Calculated properties

the Si–Si bond-breaking reaction between HF and the silicon model molecule Si(OH)3-Si(OH)3 in H2O solution (associative pathway, 3 additional explicit waters, etchant concentration 1 mol/L) was studied in ωB97M-V/SMD//B3LYP-D4 (remark: this method missed its lab check), where its E_el(product complex) − E_el(separated reactants) equals -210.9 kJ/mol.
Within r²SCAN+rVV10, the reaction N-H* + Zr(MeCp)2Me(OMe) → N-Zr(MeCp)2(OMe)* + CH4 (first ligand exchange) on β-Si3N4(0001) with 6.0 NH2 and 6.0 NH per nm² (1.50 nm² cell) is found to have a pre-reaction HOMO level of the slab relative to E_vac of -4.24 eV, an E_LUMO − E_vac of the slab before reaction of -0.54 eV, an outward dipole moment of the cell at the transition state relative to the unreacted surface of -0.40 e Å and a Hirshfeld net atomic charge of the reacting hydrogen in the activated complex of 0.03 e.
Br migration by the interstitial mechanism in Cu (space group Fm-3m) (on the way Br takes a site of Cu and pushes that atom out) was studied in PBEsol + harmonic transition-state theory on rescaled r²SCAN geometries and vibrations (remark: not checked against measurements; the small cell strains the interstitial, raising its energy; the small cell strains the saddle, raising its energy; one saddle of the network is mostly a move of host atoms, with an assumed prefactor; one hop wasn't confirmed by a DFT saddle, so a barrier may be higher; most of the impurity would be trapped at vacancies, so a measured diffusivity would be lower), where its log₁₀[D(100 °C)/(m² s⁻¹)] equals -11.5, its log₁₀[D(400 °C)/(m² s⁻¹)] equals -9.8, its log₁₀[D(800 °C)/(m² s⁻¹)] equals -9.0, its diffusion activation energy Q (from the slope of the Arrhenius plot at 400 °C) equals 0.27 eV and its log₁₀ of the diffusivity prefactor in m²/s at 400 °C equals -7.7.
As-substituted NiAl(100) (Al-terminated, one Al → As, site depth 2.9 Å) was studied in r²SCAN+rVV10 on rescaled rev-vdW-DF2 geometries (remark: the same calculation in rev-vdW-DF2 missed its lab check on pure metals; the clean slab may be magnetic), where its As-on-Al defect formation energy E_f (chemical potentials: gas-phase AsH3 − 3/2 H2 for As, elemental solid for Al) equals 1.29 eV.
An ordered monolayer of the amine C4H11N (R-NH2 → RNH2*, R = butyl) on bare (110)-oriented tantalum surface (1-molecule cell, 4.35 molecules/nm²) was studied in rev-vdW-DF2 (remark: this kind of calculation missed its lab check; such tilts were far too large), where its chain tilt θ_t away from the perpendicular to the surface equals 37 deg.
Within optB88-vdW//rev-vdW-DF2, the reaction CH3CH(CH3)OH* → CH3CH(CH3)O* + H* on Ru(0001) precovered with 0.6 cymene per nm² (1.59 nm² cell, cymene: p-cymene) (remark: the same calculation in rev-vdW-DF2 missed its lab check on clean surfaces' barriers) is found to have a reaction barrier measured from the adsorbed reactant of 0.70 eV.
Mg-doped rock-salt BaO (2 Mg replacing Ba in 16 formula units) (single special quasi-random structure, zero-stress relaxed, space group Cm (No. 8), pseudocubic axes with a ≤ b ≤ c, monodomain, 0 K, constant-strain conditions) was studied in PBEsol (remark: not checked against measurements; the cell is polar, so this may be a frozen ferroelectric's response), where its effective k value along b over ±1 MV/cm equals 33.7, its field-induced polarization at 1 MV/cm along the b axis, for the stiffer field polarity equals 2.82 μC/cm2, its stored energy density at 1 MV/cm along the b axis for the stiffer field polarity equals 1.39 J/cm³, its induced polarization ΔP at E = 1 MV/cm in the more polarizable sense of b equals 2.97 μC/cm2 and its dielectric energy density at 1 MV/cm applied in the more easily polarised sense of the b axis equals 1.49 J/cm³.
oxygen interstitial defect in a-Ga-Zn-O, Ga/Zn = 1/5 (site mean) was studied in DD-PBE0 + transition-state theory with r²SCAN prefactors (remark: a learned potential made the glass; not checked against measurements; it may sooner change its charge at some sites; a lower hop is often missed), where its log10 of the lowest-barrier hop rate per second, charge -2, spare oxide ion moving on, at 100 °C equals 2.6, its log10 of the lowest-barrier hop rate per second, charge -2, spare oxide ion moving on, at 250 °C equals 5.7 and its log10 of the lowest-barrier hop rate per second, charge -2, spare oxide ion moving on, at 400 °C equals 7.4.
Within r²SCAN on HSE06 geometries, a substitutional yttrium impurity at the hafnium site complexed with a substitutional fluorine impurity at the oxygen site in baddeleyite-type hafnia (+1 charge state, spin-1/2, at the O site with 3 Hf neighbors at an average distance of 2.08 Å, near-C1 symmetry) is found to have a total spin population on the F atoms of 0.00 electrons, a total spin population on the Hf atoms of -0.04 electrons, a total spin population on the O atoms of 1.04 electrons and a total spin population on the Y atoms of 0.00 electrons.
Within rev-vdW-DF2, the band of the Si-O stretch of O bonded to Hf and Si (mixed with the bend of OH bonded to Hf and Si; Hf-O stretch of O bonded to Hf and Si; one mode per cell) at the reacting site before the step O-HfCl(OH)2* + H2O → O-Hf(OH)3* + HCl (earlier: HfCl4 binds at O-H and loses Cl as HCl, then H2O replaces the grafted group's Cl with OH, releasing HCl (twice)) on α-cristobalite SiO2(101) surface with 4.9 single silanol groups per nm² (1.6 nm² surface cell) (remark: such values missed their lab check in r2SCAN+rVV10) is found to have a harmonic vibrational frequency of 1011 cm^-1.
Within B3LYP-D4/C-PCM, the aqueous cleavage of the Ge-Ge bond of Ge(GeH3)3-GeH3 (a cluster model of germanium) by acid hydrolysis with H3O⁺ (3 further explicit waters, etchant at 1 mol/L, direct path with no adduct) (remark: this method missed its lab check; ωB97M-V's barriers for Ge and SiGe are far above those from measured etch rates) is found to have a G(top) − G(bottom) at 25 °C for the two points that set the ωB97M-V barrier of 194.7 kJ/mol.
Within r²SCAN+rVV10, a short-circuited RuAl(001)/Ga0.67Sc0.33N(0001)/RuAl(001) capacitor with a wurtzite film and Ru-terminated electrodes (8 cation planes thick, ordered alloy with zigzag chains of the rarer cation, CsCl-type RuAl strained to fit the film, single domain, at the interface that the polarization points toward) (remark: not checked against measurements; an interface reacted) is found to have a density of atomic contacts across the interface between film-side Sc and electrode-side Al of 1.2 per nm², a d_min(Sc_film–Al_electrode) of 3.38 angstrom and an average Sc(film)–Al(electrode) contact distance of 3.38 angstrom.
A free-standing [110] NW (diameter 0.87 nm) of cubic Ni (nickel) (space group Fm-3m, cubic) (periodic cell containing 14 atoms) was studied in PBEsol, where its proportion of bulk bonds up to 2.94 Å long missing from the unrelaxed as-cut structure equals 25 % and its fraction of undercoordinated atoms in the ideal bulk-cut structure equals 71 %.
Within harmonic transition-state theory on RPBE//rev-vdW-DF2, the reaction Mo(CH2CHCH2)Cp(CO)2* + H* → MoCp(CO)2* + CH3CHCH2* on Mo(111) (remark: the saddle is only one stage's, and another may be higher; the barrier may be far too high, as the path may not begin at the reactant's lowest pose; DFT didn't follow the whole path) is found to have a log10 of the site-normalized forward rate constant in s⁻¹ at unit coverages, 200 °C of 1.2, a log10 of the site-normalized forward rate constant in s⁻¹ at unit coverages, 300 °C of 3.4, a log10 of the site-normalized forward rate constant in s⁻¹ at unit coverages, 400 °C of 4.9 and a log10 of the backward rate constant in site⁻¹ s⁻¹ at 300 °C and unit coverages of 1.1.
Within LAK on r²SCAN geometries, a Ga atom (bonded to 5 O; to 4 O without the defect; 3.99 Å from the defect) at an O vacancy (charge +2; the missing O was bonded to 1 In and 2 Ga; nearest metals Ga at 1.9 Å, Ga at 2.3 Å, In at 2.5 Å, In at 3.0 Å and Ga at 3.2 Å) in In-Ga-Zn oxide (amorphous, 2:3:1 metal atomic ratio) (remark: such values missed their lab check; a learned potential made the glass) is found to have a ⁷¹Ga quadrupole coupling C_Q (eQV_zz/h) of -21.5 MHz.
Within transition-state theory on ωB97M-V//r²SCAN+rVV10 with a CCSD(T) cluster correction, the reaction AsH3(g) + Cl* → AsH2* + HCl(g) (exchange with a surface group; the two bonds swap partners) at a surface Sn atom next to Ge on chlorine-passivated germanium (001) surface with 2×1 periodicity (2.56 nm² supercell) (remark: not checked against measurements) is found to have a log10 of the number of barrier crossings per second per free site from the gas at 1 Torr, 300 °C of -4.1, a log10 of the number of barrier crossings per second per free site from the gas at 1 Torr, 400 °C of -3.2, a log10 of the number of barrier crossings per second per free site from the gas at 1 Torr, 500 °C of -2.5, a log10 k (s⁻¹) for barrier crossing from the adsorbed state, 300 °C of 4.5 and a log10 k (s⁻¹) for barrier crossing from the adsorbed state, 400 °C of 5.6.
Within PBEsol, interstitial aluminum in Si (silicon) (q = +2, spin S = 1/2) is found to have a diagonal element of the isotropic on-site force-constant matrix of Al of 7.5 eV/Å².
An ordered monolayer of the alcohol C12H26O (R-OH → RO* + H*, R = dodecyl, H* on a surface anion) on bare RuO2(110) was studied in r²SCAN+rVV10 on rev-vdW-DF2 geometries (remark: this kind of calculation missed its lab check; r2SCAN+rVV10's magnetism here may be an artefact; at one density or more, protons moved, so the layer isn't quite the equation's product; at one density or more, without spin, though the layer may be magnetic), where its grafting density σ with minimum energy per molecule (σ = 2.55, 3.4 or 5.1) equals 2.55 molecules/nm².
Within HSE06 on r²SCAN geometries, an O atom (bonded to 2 Ga and 1 Zn at 1.83 to 2.01 Å) in amorphous Ga-Zn oxide (Ga:Zn = 5:1) (defect-free, quenched sample 7) (remark: such values missed their lab check; a learned potential made the glass) is found to have a ¹⁷O C_Q of 6.48 MHz.
A substitutional germanium impurity at the aluminum site complexed with a substitutional germanium impurity at the aluminum site in AlN (aluminum nitride) (charge -1, spin 1/2, about Cs symmetry, nucleus: Al with 4 N at 1.82 to 1.90 Å, 4.42 Å from the atom with the most spin, mean of 2 alike) was studied in HSE06 (remark: this charge is never the stable one; the isotropic part lacks core polarization), where its isotropic hyperfine parameter a for ²⁷Al equals 6.34 MHz and its ²⁷Al anisotropic hyperfine constant b (A∥ = a + 2b) equals 0.18 MHz.
a cluster of 2 indium atoms on adsorbate-free CoSi2(111) whose surface is a Si-Co-Si trilayer (lowest-lying isomer found, unreacted with the support) was studied in RPBE (remark: the same calculation in r2SCAN+rVV10 missed its lab check), where its −E_form per atom of the adsorbed cluster, relative to isolated adatoms (positive = stable) equals -0.05 eV, its energy required to detach a single atom from the cluster onto the bare surface as an isolated adatom equals -0.10 eV and its binding energy per atom relative to free atoms (positive = bound) equals 2.62 eV.
Brittle cleavage parallel to the (10-11) crystallographic plane of hexagonal TaN (tantalum mononitride) (space group P-6m2, hexagonal) (WC-type, cleaved between atomic layers 1.59 Å apart to give Ta- and N-terminated surfaces) was studied in r2SCAN (remark: r2SCAN probably overstates the clean faces' magnetism), where its unrelaxed E_sep (opening δ = 1.05 Å) equals 5.151 J/m², its unrelaxed E_sep (opening δ = 1.4 Å) equals 5.952 J/m², its unrelaxed E_sep (opening δ = 1.9 Å) equals 6.407 J/m², its unrelaxed E_sep (opening δ = 2.6 Å) equals 6.687 J/m², its unrelaxed E_sep (opening δ = 3.6 Å) equals 6.858 J/m² and its unrelaxed cleavage energy at full separation equals 6.923 J/m².
Within rev-vdW-DF2, the band of the antisymmetric Si-C stretch of CH3 bonded to Si (one mode per cell) at the reacting site after the step O-H* + O-SiMe2(NMe2)* → (O)2SiMe2* + HNMe2 (earlier: SiMe2(NMe2)2 binds at O-H and loses NMe2 as HNMe2) on surface-hydroxylated α-Al2O3(0001) with bridge-bonded OH at an areal density of 15.3 nm⁻² (1.4 nm² surface cell) (remark: the product may have lower forms) is found to have a ⟨d⟩ of the stretching bonds of 1.891 angstrom.
An O atom (bonded to O, and to O of the surface) of intact adsorbed O3 on bare monoclinic ZrO2(-111) (coverage 0.75 per nm²) was studied in PBEsol ΔSCF on r²SCAN+rVV10 geometries (remark: its lab check passed, but had no case like this; less sure, as electrons probably drifted into a level that the hole pulls down), where its binding energy E_b of the oxygen 1s level with respect to the vacuum level of the surface without adsorbates (calibrated to one measured line) equals 539.92 eV and its O 1s binding energy shift relative to the substrate peak equals 4.58 eV.
The band of the antisymmetric Si-N stretch of NH bonded to two Si (mixed with the Si-N stretch of NH2 bonded to Si; 3 modes per cell) on a-Si2N2O surface (1.7 NH2 nm⁻², 3.4 OH nm⁻², 3.4 NH nm⁻²) (1.2 nm² surface cell) was studied in PBEsol (remark: not checked against measurements; one small patch, and a learned potential made the glass; rough, from few k-points), where its absolute IR intensity A per cell (E ∥ surface, both directions summed) equals 120 km/mol.
Hf(NMe2)4 adsorbed on fluorinated hexagonal La2O3(0001), with 15.0 F per nm² (coverage 0.83 per nm², intact) was studied in ωB97M-V//r²SCAN+rVV10 (remark: not checked against measurements; one of several forms of this termination; the surface is metastable, as it has a lower form), where its adsorption energy, negative when adsorption is favourable equals -2.03 eV.
Within HSE06, Cu on Si's site near the interface of pseudomorphic Si0.75Ge0.25 on Si(001) (site with 4 bonded Si neighbours, 2.0 Å into Si from interface 1) (remark: one site in one model; one charge is only metastable) is found to have an E(+1/0) − E_V, with E_V of Si0.75Ge0.25 of -0.10 eV, a (+1/0) charge transition level below the CBM of Si0.75Ge0.25 of 1.01 eV, a (+1/0) charge transition level above the Si VBM of 0.17 eV, a distance of the (+1/0) trap level below E_C of Si of 0.96 eV, an E(-2/-3) − E_V, with E_V of Si0.75Ge0.25 of 1.08 eV and a (-2/-3) charge transition level below the CBM of Si0.75Ge0.25 of -0.17 eV.
Interstitial fluorine diffusion in hexagonal TaB2 (tantalum diboride) (space group P6/mmm, hexagonal) ([001] direction, where diffusivity is lowest) was studied in r²SCAN + harmonic transition-state theory (remark: not checked against measurements; the real crystal is probably full of vacancies, unlike this ideal one; most of the impurity would be trapped at vacancies, so a measured diffusivity would be lower), where its log₁₀[D(100 °C)/(m² s⁻¹)] equals -20.6, its log₁₀[D(400 °C)/(m² s⁻¹)] equals -14.0, its log₁₀[D(800 °C)/(m² s⁻¹)] equals -10.9, its diffusion activation energy Q (from the slope of the Arrhenius plot at 400 °C) equals 1.10 eV and its log₁₀ of the diffusivity prefactor in m²/s at 400 °C equals -5.7.
Iridium impurity atoms dissolved in cubic ScAl (space group Pm-3m, cubic) (Δμ_i ≤ 0 and vacancy E_f ≥ 0 as the only bounds on the rich limits, no limits from other compounds) was studied in r2SCAN (remark: this method missed its lab check; this route is in doubt), where its activation energy for Al-vacancy-mediated diffusion at equilibrium under Sc-rich conditions, referenced to the most stable site equals 3.03 eV and its equilibrium activation energy for diffusion by the Al vacancy mechanism, relative to its most stable site (Al-rich limit) equals 4.01 eV.
Within r2SCAN, the interstitial C-C pair in cubic Co (cobalt) (space group Fm-3m, cubic) (108-atom host supercell) is found to have a C–C separation in the most stable configuration found of 3.72 angstrom.
Within HSE06, a substitutional fluorine impurity at the oxygen site complexed with a substitutional aluminum impurity at the yttrium site in cubic yttria (most favourable atomic arrangement for each defect charge) (remark: the supercell may bias an open shell's anisotropy; its two charges lie on unlike sites or axes; not checked against measurements) is found to have a thermodynamic transition level ε(0/-1) relative to the valence band maximum at a hydrostatic volumetric strain of -1.5% of 5.269 eV, a (0/-1) transition level above the valence band maximum under -2% biaxial (001) in-plane strain, for the lowest-energy orientation of 5.270 eV, a (0/-1) charge transition level above the VBM at -1% strain under uniaxial stress along [110], most favorable defect orientation of 5.090 eV and a (0/-1) charge transition level above the VBM at +1% strain under uniaxial stress along [110], most favorable defect orientation of 5.004 eV.
the wet-etch step cleaving the Ge-H bond of Ge(GeH3)3-H (Ge cluster model) with OH⁻ and N(CH3)4⁺ in water (explicit solvation by 3 extra waters, 1 molar etchant in preassociated form, direct channel, not via an adduct) was studied in r²SCAN-D4/SMD//B3LYP-D4 (remark: this method missed its lab check; ωB97M-V's barriers for Ge and SiGe are far above those from measured etch rates), where its Gibbs free energy barrier at 25 °C (largest rise from the reactants or any preceding minimum) equals 114.9 kJ/mol and its log10 of the Eyring rate constant per bond (s⁻¹) at 25 °C and 1 M preassociated etchant equals -7.3.